Computed values

PBEsol gives AlGa$_2$LaO$_6$ [R-3] an elastic stiffness c13 of 75.31 GPa, an elastic stiffness c33 of 277.8 GPa, an elastic stiffness c44 of 45.23 GPa, a Voigt-Reuss-Hill Poisson ratio ν$_{VRH}$ of 0.303, a longitudinal wave speed c$_L$ in a polycrystal of 6.724 km/s and an isotropic aggregate V$_S$ of 3.576 km/s. PBEsol predicts that ordered InTe$_{0.5}$S$_{2.5}$ [P1] has a static dielectric constant κ of 16.0. PBEsol gives AuInPd$_2$ [P4/mmm] an elastic stiffness c13 of 143.2 GPa, an elastic stiffness c33 of 221.8 GPa, an elastic stiffness c44 of 85.38 GPa, a Voigt-Reuss-Hill Poisson ratio ν$_{VRH}$ of 0.334, a longitudinal wave speed c$_L$ in a polycrystal of 4.324 km/s and an isotropic aggregate V$_S$ of 2.157 km/s. PBEsol predicts that NiY [Pm-3m] (remark: doubtful: two programs disagree under PBEsol) has an electrical resistivity at 300 K of 10.4 μΩ cm.